EV93 run on HfZr3S3Se5 (Cm, #8), at 4 GPa finished: theoretical band gap = 0.29 eV